First-principles data

Ba₂RuZnN [P4/mmm] was studied in DFT-r2SCAN, where its a-axis lattice constant equals 5.752 Å, its c-axis lattice parameter equals 3.808 Å, its density equals 5.998 g/cc and its average nearest-neighbor distance ⟨dNN⟩ equals 2.602 Å. Within DFT-HSE06, CoC4N2H4Cl2 [Cmmm] is found to have a largest local magnetic moment (spin contribution) of 0.917 μB.